Simulation summary

We ran SevenNet-l3i5 (machine-learned potential) on Hf2TiO6 (P-3m1) and found that its formation energy from the elements is -3.22 eV atom⁻¹.